{"compound": "K3Nb3O6(BO3)2", "space_group": "P-62m, no. 189", "system": "(10-11) slab, top layer half a plane of NbO, then K, from the bulk band edges", "method": "HSE06", "electron affinity χ [eV]": 2.96}
{"compound": "NaPr2IrO6", "space_group": "P21/c", "system": "(001) surface, ending in 0.5 O (out of 2 O) over PrO, PrO, 2 O, NaIr, 2 O, PrO, PrO, 2 O and NaIr, from the bulk band edges", "method": "HSE06", "remark": "4f levels left out", "electron affinity χ [eV]": 4.00}